{"formula": "TiSi3C4", "sg": "P3m1", "xc": "DFT (LDA)", "conduction-band effective mass [mₑ]": 1.02}
{"formula": "Tl2Ga2AlAs5", "sg": "I-4m2", "xc": "HISS", "conduction-band effective mass [mₑ]": 0.04}
{"formula": "CsCl-type IrAl", "case": "biaxial ε_∥ = +2.25%, (110) plane", "xc": "DFT-r2SCAN", "volume per atom [Å^3/atom]": 13.8}
{"formula": "FeCu2Ga4", "sg": "I4/mmm", "case": "-3% (100) biaxial strain, out-of-plane dimension fixed", "xc": "MACE-MPA-0 (machine-learned potential)", "energy relative to the unstrained structure [meV/atom]": 23.29, "mean biaxial stress (tension positive) [GPa]": -9.447}
{"formula": "Mg3SeO2", "sg": "Cmc21", "xc": "PET-OMAD-S+D3(BJ) (machine-learned potential)", "K_0 [GPa]": 92}
{"formula": "Al2WO6", "sg": "P-31m", "xc": "DD-r2SCANH", "computed energy gap [eV]": 4.47}
{"formula": "Li2HgSiTe4", "sg": "I-42m", "xc": "PET-OMat-S (machine-learned potential)", "remark": "without LO-TO splitting", "highest Γ-point phonon frequency [1/cm]": 357}
{"formula": "ordered In0.5Ga0.125Al0.375As", "sg": "I-4m2", "xc": "PET-MAD-S 1.6+D3(BJ) (machine-learned potential)", "ΔH_f [eV/atom]": -0.45}